DFT results

We ran SCAN+rVV10 on a neutral Ta vacancy in Ta2Nb5Rh (I4/mmm) (32-atom cell, from the pure elements) (remark: doubtful: it includes the strain energy of another functional's geometry) and found that its defect formation energy is 3.46 eV.